Simulation summary

compound, symmetry, system, functional, remark, result
GeSiC2, R3m, uniaxial strain ∥ [0001]: -0.5%, SOGGA11, doubtful: the gap is so narrow that the bands may be crossed or inverted, theoretical smallest direct gap 1.734 eV
Pb5S2SeTe2, C2/m, -, r²SCAN+rVV10, -, theoretical band gap 0.79 eV